Calculated properties

Crystal & Space group & Case & Functional & Remark & Result \\
\hline
reaction Ta(N(CH3)2)4(NH2)* → Ta(HN(CH3)2)(N(CH3)2)3(NH)* on N-terminated ε-TaN(10-11) & - & - & r²SCAN+rVV10//rev-vdW-DF2 & the same calculation in rev-vdW-DF2 missed its lab check & activation barrier from the adsorbed reactant 1.13 eV \\
reduced-density amorphous InGaZnO4 (ρ = 4.75 g cm⁻³) & - & Ga atom (bonded to 4 O; 3.35 Å from the defect) at interstitial H (charge +1; as a hydroxyl; nearest metals Ga at 2.4 Å, Zn at 2.5 Å, Zn at 2.7 Å, Zn at 2.7 Å and Zn at 3.2 Å) & r²SCAN & not checked against measurements; a learned potential made the glass; without the cell's charged background, about 0.2 eV higher per unit of positive charge; with the core hole its sign may differ & initial-state Ga 1s binding-energy shift (relative to its element's mean in the defect-free film) 0.09 eV; initial-state Ga 1s binding-energy shift (relative to the same atom without the defect) 0.21 eV \\
am-Al2O3 with a surface F concentration of 7.2 at./nm² & - & surface O atom (bonded to Al, and to B of the adsorbate; 0.3 Å above the adsorbate-free surface's top heavy atom) beside reacted BCl3 (split into BCl2 (on O) and Cl (on Al)), adsorption density 0.90 nm⁻² & PBEsol ΔSCF on r²SCAN+rVV10 geometries & its lab check passed, but had no case like this; one small patch, and a learned potential made the glass; the surface is metastable, as it has a lower form; other products may be lower & core-level O 1s binding energy (from the vacuum level of the adsorbate-free surface, calibrated to one measured line) 538.24 eV; core-level O 1s binding-energy shift (relative to the substrate's own line) 0.50 eV \\
SiO2(101) surface (α-cristobalite) bearing 4.9 OH/nm² as single silanols & - & reaction O-H* + SiMe3Cl + H2O → O-SiMe3* + HCl + H2O (first ligand exchange), in-plane supercell area 1.63 nm² & rev-vdW-DF2//r²SCAN+rVV10 & r2SCAN+rVV10 missed its lab check on barriers & activation barrier (from the adsorbed state) 1.16 eV; transition-state energy (relative to the separated reactants) -0.02 eV; reverse barrier (from an intermediate) 1.09 eV \\
m-HfO2 & - & Li_{i} center, M_tot = 0 μ_B at q = +1, M_tot = 1 μ_B at q = 0 & HISS & one charge is never the lowest (negative U); this method missed its lab check & transition level above valence band (+1/0) 6.20 eV; transition level below conduction band (+1/0) 0.37 eV \\
the fcc Al(111) / 7 atomic planes of N-terminated rock-salt TiN(111) / fcc Al(111) junction & - & listed from the bottom up, strained by up to 3.7%, close-packed rows parallel, the two leads aligned & r²SCAN + Landauer transport & this method missed its lab check on sharp joins of pure metals; an idealized interface & specific resistance 2.53 fΩ m²; mean electron reflection probability 77.3 %; Landauer conductance per area 0.3053 ×10¹⁵ S/m² \\
bare Mo(110) & - & tricarbonyl(cycloheptatriene)molybdenum adsorbed on a full inhibitor layer of ethanol (bound by EtOH → C2H5O* + ½ H2; 5.9 per nm²), 1.54 nm² cell, gas at 10 Pa & transition-state theory on optB88-vdW//r²SCAN+rVV10 & not checked against measurements; it binds more strongly between the inhibitors; with estimated vibrations & log10 of the equilibrium fractional coverage by the intact molecule, ignoring reactions (250 °C) -7.7 \\
amorphous gallium-zinc oxide (1:5 Ga:Zn) & - & Zn atom (neighbours O at 1.92, 2.01, 2.04 and 2.05 Å; nearest metal Ga at 2.81 Å; 2.71 Å from the defect) at an O vacancy holding one H (charge 0; as H on metal; the missing O was bonded to 1 Ga and 2 Zn; nearest metals Zn at 1.8 Å, Zn at 2.1 Å, Zn at 2.7 Å, Zn at 2.8 Å and Ga at 2.8 Å) & LAK on r²SCAN geometries & not checked against measurements; a learned potential made the glass; the structure isn't a minimum in HSE06; the isotropic part lacks core polarization; this form is never the stable one in HSE06 & isotropic ⁶⁷Zn hyperfine coupling 9.6 MHz; principal ⁶⁷Zn hyperfine value (smallest in size) 8.6 MHz; principal ⁶⁷Zn hyperfine value (middle in size) 9.6 MHz; principal ⁶⁷Zn hyperfine value (largest in size) 10.6 MHz \\
wurtzite GaN & P63mc & Mg on Ga's site, charge -1, no free-carrier scattering, 1e20 defects/cm³, 300 K, relaxation-time approximation & HSE06 (partly with r²SCAN force constants) + T-matrix and Boltzmann transport & the same calculation in r2SCAN missed its lab check on dopants that give free carriers; the defect's scattering is probably a little low & phonon frequency (below which 50% of the heat is carried) 2.5 THz; phonon mean free path (below which 50% of the heat is carried) 700 nm \\
bare Ru(0001) & - & reaction Ru(tmm)(CO)3 → Ru(tmm)(CO)2* + CO* (Ru(tmm)(CO)3 = tricarbonyl(trimethylenemethane)ruthenium) at a full inhibitor layer of 1-hexyne (bound by BuCCH → C6H9* + ½ H2; 6.3 per nm²), 1.57 nm² cell & optB88-vdW//r²SCAN+rVV10 & not checked against measurements; from a constrained structure, not a true saddle & transition-state energy (relative to the separated reactants) 7.37 eV; activation barrier (from the adsorbed state) 7.87 eV; shift of the transition-state energy by the inhibitor (inhibited less uninhibited surface, each at its best site) 10.52 eV \\
Ta-doped 2H-MoSe2 (P63/mmc) with 3.12% of Mo sites substituted (5.0×10²⁰ cm⁻³) & - & periodically doped bulk layered solid, neutral dopants, cell held at the pristine r2SCAN+rVV10 size and shape, no spin-orbit interaction & r²SCAN on r²SCAN+rVV10 geometries & not checked against measurements & Fermi level below the valence band edge (undoped host with as many holes in rigid bands) 0.240 eV; density of states at the Fermi level (undoped host with as many holes in rigid bands) 3.3e+21 per eV per cm³ \\
an isolated pair of neutral Br and Ag atoms & - & lowest electronic state found, positive if the Ag end is positive & scalar-relativistic r²SCAN & - & dipole moment (1.3 Å apart) 1.83 D; dipole moment (1.4 Å apart) 2.24 D; dipole moment (1.5 Å apart) 2.58 D; dipole moment (1.6 Å apart) 2.89 D; dipole moment (1.8 Å apart) 3.45 D; dipole moment (2 Å apart) 3.99 D \\
4H-SiC & - & Gd_{Si} center, 4H structure, k site of the Si sublattice, defect charge -1, 1e20 defects per cm³, BTE-RTA at 300 K, phonon-carrier scattering excluded & PBEsol (partly with r²SCAN force constants) + T-matrix and Boltzmann transport & the same calculation in r2SCAN missed its lab check on dopants that give free carriers; the defect's scattering is probably a little low; from a small supercell, whose images affect the defect strongly & phonon frequency (below which 50% of the heat is carried) 5.7 THz; phonon mean free path (below which 50% of the heat is carried) 87 nm \\
HfO2/SiO2 on Si(001) (model 2) & - & model's 3 O atoms bonded to two Hf and one Si in the amorphous SiO2 on the channel's upper face in a stack & PBEsol on HSE06 geometries & atoms' shifts narrowly missed their lab check; one small model of the interface & mean initial-state O 1s binding-energy shift (relative to the mean line inside the amorphous SiO2 on the channel's upper face) 0.20 eV; lowest initial-state O 1s binding-energy shift (relative to the mean line inside the amorphous SiO2 on the channel's upper face) 0.04 eV; highest initial-state O 1s binding-energy shift (relative to the mean line inside the amorphous SiO2 on the channel's upper face) 0.40 eV \\
β-Si3N4 & - & V_{N}-Mg_{Si} complex, charge +1, Cs symmetry, local vibrational mode: the highest of 2, mostly of atoms other than the defect's Mg & HSE06 at r²SCAN's lattice & - & harmonic wavenumber 1207 cm-1 \\
Ru(Me-amd)2(CO) adsorbed on Al-terminated RuAl(100) & - & Me-amd: N,N'-dimethylacetamidinate & optB88-vdW//rev-vdW-DF2 & the same calculation in rev-vdW-DF2 missed its lab check & formation energy (against Ru(s), CH4(g), NH3(g), H2O(g) and H2(g)) 6.36 eV \\
Al & Fm-3m, cubic & freestanding 1.15-nm-thick (111)-oriented thin film, 5 atomic layers thick, top surface covered by an ordered hydrogen overlayer at 7.3 atoms nm⁻², T = 300 K, current ∥ [1-21] & PBEsol on rescaled r²SCAN geometries & not checked against measurements & ballistic conductance per width (Fermi level shifted by -0.2 eV) 14.5 G₀/nm; ballistic conductance per width (Fermi level shifted by -0.1 eV) 15.0 G₀/nm; ballistic conductance per width (Fermi level shifted by +0.1 eV) 15.5 G₀/nm; ballistic conductance per width (Fermi level shifted by +0.2 eV) 15.4 G₀/nm \\
the reaction CH2CNH* → CH2CN* + H* on TaSi2(10-12) & - & - & non-spin-polarized r²SCAN+rVV10//rev-vdW-DF2 in VASP & the same calculation in rev-vdW-DF2 missed its lab check; these minima needn't be the lowest & forward barrier from the local minimum just before the transition state 1.328 eV; reverse barrier from the local minimum just after the transition state 0.703 eV \\
otherwise clean Si(001)-2×1 at ε∥ = −3.0% & - & reaction Cl* + H* → HCl(g) (recombinative desorption) at neighbouring atoms of two dimers in one row (Si-Cl and Si-H), in-plane supercell area 2.22 nm² & RPBE//r²SCAN+rVV10 & r2SCAN+rVV10 missed its lab check on barriers; a state with two lone dangling bonds may have a lower, spin-polarized form; no saddle was found & activation barrier 1.83 eV \\
Ga vacancy with added H near the interface of amorphous SiO2 on amorphous InGaZnO4 (model 2) & - & within non-crystalline InGaZnO4, 2.4 Å from interface no. 1 & HISS & one site in one model; includes a wider rearrangement of the stack; the defect moves or rebonds away from this site; not checked against measurements & binding energy (positive if bound) relative to a free H atom (charge +1 before and after) 3.87 eV \\
Ir(111) slab with a p(2×2) array of O adatoms in threefold fcc positions (¼ monolayer) & - & C atom (bonded to H, O and 2 C) of intact adsorbed iPrOH, adsorption density 0.98 nm⁻² & PBEsol ΔSCF on r²SCAN+rVV10 geometries & - & core-level C 1s binding energy (from the Fermi level, calibrated to one measured line) 286.10 eV \\
AlF3 adsorbed on the bare (111) facet of Cu & - & adsorbed as the whole molecule, 1.14 per square nanometre & vdW-DF2 & the same calculation in r2SCAN+rVV10 missed its lab check; counts from the monomer, though the vapour can be largely dimers & adsorption energy (negative if bound) -0.63 eV \\
O vacancy close to the interface between SiO2 and the underlying Si3N4 & - & 0.4 Å deep in the a-SiO2 layer measured from interface 1, bonded to 2 Si & HISS & one site in one model; shallow levels aren't counted; the carrier is trapped on other atoms nearby & stable charge with the Fermi level at the VBM of amorphous Si3N4 2 e; stable charge with the Fermi level at the CBM of amorphous Si3N4 -2 e \\
BH3 adsorbed on bare W(110) & - & coverage 0.88 per nm², intact & RPBE & the same calculation in r2SCAN+rVV10 missed its lab check; counts from the monomer, though the vapour can be largely dimers & adsorption energy (negative if bound) -2.70 eV \\
silicon–hydrogen bond cleavage in Si(OH)3-H by HF under aqueous conditions & - & 1 M etchant, 3 more waters treated explicitly, associative channel & ωB97M-V/C-PCM//B3LYP-D4 & this method missed its lab check & Gibbs energy of the reactant complex relative to the separated reactants (25 °C) 16.7 kJ/mol; Gibbs energy of the first transition state relative to the separated reactants (Si-F forms and 2 H transfers, 25 °C) 61.9 kJ/mol; Gibbs energy of the intermediate relative to the separated reactants (adduct, 25 °C) 54.4 kJ/mol; Gibbs energy of the second transition state relative to the separated reactants (Si-H breaks and H transfer, 25 °C) 77.9 kJ/mol; Gibbs energy of the product complex relative to the separated reactants (25 °C) -95.5 kJ/mol \\